{"formula": "Hf5Fe4Cu", "sg": "P4/mmm", "case": "(101)-oriented surface, 9.1-Å-thick slab", "xc": "MACE-MPA-0 (machine-learned potential)", "surface energy [J/m^2]": 2.3}